amorphous SiO₂ with a free OH density of 1.4 nm⁻², etch step (*O)Si(OH)3 + H2O(g) → *OH + Si(OH)4(g) (H2O breaking the last Si-O back bond; once the site has reacted with 2 H2O), at the Si atom initially coordinated to four O atoms at 1.61, 1.63, 1.63 and 1.63 Å, breaking the 1.63 Å bond, 1.45 nm² supercell by r2SCAN+rVV10 (remark: one patch of a glass that a learned potential made; one site of one small amorphous model; the reference surface relaxed to a lower form; the surface is metastable, as it has a lower form) → Si-O distance at the transition state (a bond that the reaction forms) 1.78 Å, O-H distance at the transition state (a bond that the reaction forms) 1.26 Å, oxygen–hydrogen separation in the transition state for the bond that breaks 1.16 Å, silicon–oxygen separation in the transition state for the bond that breaks 1.93 Å, lower limit of the transition-state imaginary vibrational frequency 880 cm⁻¹
[Pt(NO₃)(OH)₃(H₂O)₂](aq), octahedral, singlet, ligand bound by 1 O; ligand, in any protonation state: nitrate by B3LYP-D4/C-PCM with no outer waters → d(Pt–O_ligand) 2.090 Å, Pt–O(hydroxide) bond distance 1.956 Å, d(Pt–OH2) 2.112 Å
amorphous ternary oxide containing gallium and zinc in a mole ratio of 5 to 1, O atom (bonded to 3 Ga; 3.89 Å from the defect) at an O vacancy (charge +2; the missing O was bonded to 3 Ga; nearest metals Ga at 1.5 Å, Ga at 2.0 Å, Ga at 2.8 Å, Ga at 3.0 Å and Ga at 3.4 Å) by LAK on r2SCAN geometries (remark: such values missed their lab check; a learned potential made the glass) → oxygen-17 quadrupolar coupling C_Q 4.84 MHz
surface reaction Mo(PF₃)₂* → Mo(PF₃)* + PF₃* on tetragonal MoSi₂(110) (Mo/Si termination) by r2SCAN+rVV10//rev-vdW-DF2 (remark: this method puts whole depositions too far uphill; a ligand is bound by another atom than usual) → reaction energy for separately adsorbed reactants and products -0.28 eV
initially clean Ir(100) after adsorption of 3.4 S atoms per nm², removal of one surface atom as Ir(g), in-plane supercell area: 1.18 nm2 by rev-vdW-DF2//r2SCAN+rVV10 (remark: not checked against measurements; an upper bound) → removal energy of the most easily removed site found, with surface species providing any ligands 8.37 eV
rutile SnO₂, nearest-neighbor Zn_Sn–N_O pair, charge -2, spin 1/2, about C2v symmetry, nucleus: O with 3 Sn at 2.03 to 2.08 Å, 3.23 Å from the atom with the most spin, mean of 2 alike by HSE06 → smallest-magnitude principal value of the ¹⁷O hyperfine tensor 2.36 MHz, ¹⁷O HFC principal value Aii (second largest in magnitude) 2.49 MHz, ¹⁷O principal hyperfine coupling constant (largest in magnitude) 3.30 MHz, core spin-polarisation contribution to A_iso(¹⁷O) -0.33 MHz
dimer-reconstructed Si₀.₅Ge₀.₅(100) bearing OH on Si and H on Ge in all dimers, in an alternating left-right pattern along the row, Hf atom (in C8H25HfN4; bonded to 4 N, and to O of the surface) of reacted Hf(NMe2)4 (turned into C8H25HfN4 (with H from the slab, on O)), coverage 0.82 × 10¹⁴ cm⁻² by r2SCAN on r2SCAN+rVV10 geometries (remark: one random arrangement of the alloy; other products may be lower) → ground-state Bader charge of Hf 2.43 e, Bader charge on core-ionised Hf, counting the hole's positive charge 2.45 e, number of electrons gained by the adsorbate on core-hole formation from Bader analysis, which overestimates the charge transfer 0.23
vacancy-compensated Tb-doped Pca2₁ Hf₀.₅Zr₀.₅O₂, Tb on 12.5% of cation sites and vacancies on 3.12% of O sites, σ = 0, Hf₁₄Zr₁₄Tb₄O₆₂ SQS (one configuration), lowest path found for P reversal of 32 f.u., no constraint on the path by HSE06 on r2SCAN+rVV10 geometries (remark: not checked against measurements) → polarization switching barrier 71.5 meV per formula unit
gas-phase dissociative electron attachment e⁻ + Sb(OH)(OiPr)2 → Sb(OiPr)2 + OH⁻ by ωB97M-V//ωB97X-D3(BJ) (remark: not checked against measurements) → 0 K thermochemical limit for the reaction 2.12 eV
rocksalt MgO, nearest-neighbor N_O–B_Mg pair, charge -1, spin 1/2, about Cs symmetry, nucleus: O with 5 Mg at 1.97 to 2.05 Å, 2.89 Å from the atom with the most spin by r2SCAN on HSE06 geometries (remark: this charge is never the stable one; in a test radical the isotropic part was over 25% off the all-electron value) → ¹⁷O isotropic hyperfine coupling constant -37.3 MHz, axial component of the ¹⁷O hyperfine tensor, (A∥ − A_iso)/2 -4.58 MHz
bare Rh(111), band of the in-plane vibration of H bonded to three Rh (the higher in wavenumber of 2 such; 5 modes per cell) at the reacting site before the step SiH3* → SiH2* + H* (earlier: SiH4 dissociates at its bond to H), 1.0 nm² cell by rev-vdW-DF2 (remark: not checked against measurements; two H had left the Si atom beforehand, which the equation doesn't show) → IR intensity per cell with the field normal to the surface 1.2 km/mol
gas-phase formation of Ta(PH₂)Cl₄ and HCl from TaCl₅ and PH₃ by protonolysis by PBE0-D3(BJ)//ωB97X-D3(BJ) (remark: the same calculation in ωB97M-V missed its lab check on activation energies; the saddle lies below the separated products) → ΔH‡(298 K) relative to separated reactants on the singlet surface 73.0 kJ mol⁻¹